{"compound": "Li(NH3)I", "space_group": "Cmc2_1", "system": "hole carriers", "method": "r²SCAN+SOC", "thermoelectric power at 300 K and a carrier density of 1e+18 cm⁻³ [μV K⁻¹]": 616, "thermoelectric power at 300 K and a carrier density of 1e+19 cm⁻³ [μV K⁻¹]": 418, "thermoelectric power at 300 K and a carrier density of 1e+20 cm⁻³ [μV K⁻¹]": 232, "thermoelectric power at 300 K and a carrier density of 1e+21 cm⁻³ [μV K⁻¹]": 91}
{"compound": "GeNb3S6", "space_group": "P63/mcm", "system": "electrons", "method": "HSE06+SOC", "thermoelectric power at 300 K and a carrier density of 1e+18 cm⁻³ [μV K⁻¹]": 10, "thermoelectric power at 300 K and a carrier density of 1e+19 cm⁻³ [μV K⁻¹]": 10, "thermoelectric power at 300 K and a carrier density of 1e+20 cm⁻³ [μV K⁻¹]": 11, "thermoelectric power at 300 K and a carrier density of 1e+21 cm⁻³ [μV K⁻¹]": 14}
{"compound": "CaLaBiTe", "space_group": "R3m", "system": "electron carriers", "method": "HSE06+SOC", "thermoelectric power at 300 K and a carrier density of 1e+18 cm⁻³ [μV K⁻¹]": -314, "thermoelectric power at 300 K and a carrier density of 1e+19 cm⁻³ [μV K⁻¹]": -260, "thermoelectric power at 300 K and a carrier density of 1e+20 cm⁻³ [μV K⁻¹]": -99, "thermoelectric power at 300 K and a carrier density of 1e+21 cm⁻³ [μV K⁻¹]": -25}
{"compound": "olivine-type LiMgPO4", "system": "hole carriers", "method": "HSE06+SOC", "thermoelectric power at 300 K and a carrier density of 1e+18 cm⁻³ [μV K⁻¹]": 640, "thermoelectric power at 300 K and a carrier density of 1e+19 cm⁻³ [μV K⁻¹]": 442, "thermoelectric power at 300 K and a carrier density of 1e+20 cm⁻³ [μV K⁻¹]": 250, "thermoelectric power at 300 K and a carrier density of 1e+21 cm⁻³ [μV K⁻¹]": 103}
{"compound": "21R-SiC", "space_group": "R3m", "system": "electron carriers", "method": "HSE06+SOC", "thermoelectric power at 300 K and a carrier density of 1e+18 cm⁻³ [μV K⁻¹]": -532, "thermoelectric power at 300 K and a carrier density of 1e+19 cm⁻³ [μV K⁻¹]": -334, "thermoelectric power at 300 K and a carrier density of 1e+20 cm⁻³ [μV K⁻¹]": -139, "thermoelectric power at 300 K and a carrier density of 1e+21 cm⁻³ [μV K⁻¹]": -35}
{"compound": "BaTa2O6", "space_group": "Pmma", "system": "hole carriers", "method": "r²SCAN+SOC", "thermoelectric power at 300 K and a carrier density of 1e+18 cm⁻³ [μV K⁻¹]": 743, "thermoelectric power at 300 K and a carrier density of 1e+19 cm⁻³ [μV K⁻¹]": 545, "thermoelectric power at 300 K and a carrier density of 1e+20 cm⁻³ [μV K⁻¹]": 348, "thermoelectric power at 300 K and a carrier density of 1e+21 cm⁻³ [μV K⁻¹]": 155}
{"compound": "CoGeS", "space_group": "P2_1/c", "system": "hole carriers", "method": "r²SCAN+SOC", "remark": "The undoped crystal's own electrons and holes change the coefficient by 10 μV/K or more up to 10¹⁸ per cm³ at 300 K, up to 10²⁰ at 600 K and up to 10²⁰ at 900 K, and the second set's often at heavier doping and lower temperature too. Those values hang on the gap, and on giving electrons and holes the same relaxation time. r2SCAN usually makes a gap too narrow. HSE06 gives these bands a gap of 0.39 eV", "thermoelectric power at 300 K and a carrier density of 1e+18 cm⁻³ [μV K⁻¹]": 318, "thermoelectric power at 300 K and a carrier density of 1e+19 cm⁻³ [μV K⁻¹]": 326, "thermoelectric power at 300 K and a carrier density of 1e+20 cm⁻³ [μV K⁻¹]": 160, "thermoelectric power at 300 K and a carrier density of 1e+21 cm⁻³ [μV K⁻¹]": 54}
{"compound": "MgZnSe2", "space_group": "P-4m2", "system": "electron carriers", "method": "HSE06+SOC", "thermoelectric power at 300 K and a carrier density of 1e+18 cm⁻³ [μV K⁻¹]": -269, "thermoelectric power at 300 K and a carrier density of 1e+19 cm⁻³ [μV K⁻¹]": -104, "thermoelectric power at 300 K and a carrier density of 1e+20 cm⁻³ [μV K⁻¹]": -27}
{"compound": "BaSr2Si3O9", "space_group": "P-1", "system": "electron carriers", "method": "r²SCAN+SOC", "thermoelectric power at 300 K and a carrier density of 1e+18 cm⁻³ [μV K⁻¹]": -391, "thermoelectric power at 300 K and a carrier density of 1e+19 cm⁻³ [μV K⁻¹]": -202, "thermoelectric power at 300 K and a carrier density of 1e+20 cm⁻³ [μV K⁻¹]": -62}
{"compound": "C14H26CdN2O12", "space_group": "P-1", "system": "hole carriers", "method": "r²SCAN+SOC", "remark": "The holes are so heavy that they may hop rather than move in bands, which the calculation assumes", "thermoelectric power at 300 K and a carrier density of 1e+18 cm⁻³ [μV K⁻¹]": 783, "thermoelectric power at 300 K and a carrier density of 1e+19 cm⁻³ [μV K⁻¹]": 584, "thermoelectric power at 300 K and a carrier density of 1e+20 cm⁻³ [μV K⁻¹]": 386, "thermoelectric power at 300 K and a carrier density of 1e+21 cm⁻³ [μV K⁻¹]": 188}
{"compound": "CaB4O7", "space_group": "Pmn2_1", "system": "hole carriers", "method": "r²SCAN+SOC", "thermoelectric power at 300 K and a carrier density of 1e+18 cm⁻³ [μV K⁻¹]": 734, "thermoelectric power at 300 K and a carrier density of 1e+19 cm⁻³ [μV K⁻¹]": 536, "thermoelectric power at 300 K and a carrier density of 1e+20 cm⁻³ [μV K⁻¹]": 338, "thermoelectric power at 300 K and a carrier density of 1e+21 cm⁻³ [μV K⁻¹]": 148}
{"compound": "KNO3-IV", "system": "electron carriers", "method": "r²SCAN+SOC", "remark": "The electrons are so heavy that they may hop rather than move in bands, which the calculation assumes", "thermoelectric power at 300 K and a carrier density of 1e+18 cm⁻³ [μV K⁻¹]": -756, "thermoelectric power at 300 K and a carrier density of 1e+19 cm⁻³ [μV K⁻¹]": -557, "thermoelectric power at 300 K and a carrier density of 1e+20 cm⁻³ [μV K⁻¹]": -359, "thermoelectric power at 300 K and a carrier density of 1e+21 cm⁻³ [μV K⁻¹]": -164}